Calculated properties

Task: estimate the r2SCAN meta-GGA result for La3CuGeS7 (P63).
Answer: net moment 0.00 μB per atom

Task: estimate the r2SCAN meta-GGA result for LiCuAl2O4 (I-4).
Answer: volume 10.5 Å³ per atom

Task: estimate the r2SCAN meta-GGA result for Sc2Ir12Ge7 (P-6).
Answer: volume 15.5 Å³ per atom

Task: estimate the r2SCAN+U result for V2Mo2O11 (Pnma).
Answer: shear modulus 18 GPa and Young's modulus 46 GPa

Task: estimate the RPBE result for a (103)-oriented surface of In2AsTe3 (Immm).
Answer: surface energy 0.04 J/m²

Q: What does r2SCAN meta-GGA give for LaRhO3 (Cmcm)?
A: The energy of formation is -2.33 eV per atom.

Task: estimate the r2SCAN+U result for a neutral Ni vacancy in CaNiSi2O6 (C2/c) (Ni-rich).
Answer: defect formation energy 6.00 eV

Task: estimate the r2SCAN meta-GGA result for the (001) surface of Hf2Ti3C4 (C2/m).
Answer: work function 3.32 eV

Task: estimate the r2SCAN, against HSE06's band edges result for hydrogen at an interstitial site in Y4C7 (P21/c).
Answer: formation energy of interstitial H⁺ at the valence-band top -0.24 eV

Task: estimate the r2SCAN+U result for Li2CuO2 (Immm).
Answer: shear modulus 50 GPa and Young's modulus 129 GPa

Task: estimate the r2SCAN meta-GGA result for AgCu7Sb8F48 (Fm-3m) (remark: the magnetic order is undecided).
Answer: largest atomic moment 0.08 μB and magnetisation 0.00 T

Q: What does HSE06, as a correction to r2SCAN+rVV10 give for a (001)-oriented surface of BiSb7Te12 (C2/m)?
A: The ionisation energy by HSE06 is 4.85 eV and the electron affinity by HSE06 is 4.32 eV.

Task: estimate the the study of a defect (r2SCAN, against HSE06's band edges, with one trapped carrier's self-interaction removed) result for Al on Ga's site in InGa3O6 (P-1).
Answer: defect's formation energy in mid-gap, under the growth that favours it 0.04 eV

Task: estimate the r2SCAN meta-GGA result for Y16ZnRu15O48 (P-1).
Answer: density 6.84 g/cm³, energy above competing phases 75 meV/atom and cohesive energy 6.18 eV/atom

Q: What does r2SCAN meta-GGA give for Ag2MgGeO4 (I-4)?
A: The net moment is 0.00 μB per atom.

Task: estimate the r2SCAN+rVV10 result for YGaS3 (Cmcm).
Answer: volume 21.7 Å³ per atom

Task: estimate the r2SCAN meta-GGA result for a (10-12)-oriented surface of TiNbB4 (P6/mmm) (remark: on (10−12), N next to Ti, H to B and Ti).
Answer: barrier to splitting adsorbed NH3 in r2SCAN 1.17 eV, barrier to splitting gaseous NH3 in r2SCAN 0.20 eV, energy of NH3's fragments side by side in r2SCAN -1.10 eV and transition-state energy for splitting NH3 in r2SCAN 0.197 eV

Task: estimate the r2SCAN meta-GGA result for the (102) surface of NbNiB2 (Pnma) (no spin).
Answer: work function 3.71 eV

Task: estimate the r2SCAN meta-GGA result for a (100)-oriented surface of ZnSiO3 (Cmme).
Answer: semilocal electron affinity 2.83 eV and semilocal ionisation energy 6.86 eV

Q: What does r2SCAN meta-GGA give for a (112)-oriented surface of Zr4CuSi (P4/mcc)?
A: The work function is 3.53 eV.

Q: What does r2SCAN meta-GGA give for a (010)-oriented surface of Ca3Ni2Sn3 (Cmcm) (spin-restricted)?
A: The surface energy is 0.60 J/m².

Task: estimate the r2SCAN meta-GGA result for orthorhombic CaHfO3 (Pnma).
Answer: shear modulus 101 GPa and Young's modulus 253 GPa

Task: estimate the r2SCAN+U result for WO3 (P21/c).
Answer: calculated least direct gap 2.32 eV
In experiments on WO3 (monoclinic I (γ), P21/c), the band gap is 2.71 eV (quasi-cubic-like crystals, nearly equal {002}, {200}, {020} facets).

Task: estimate the r2SCAN meta-GGA result for double perovskite La2ZnIrO6.
Answer: bulk modulus 169 GPa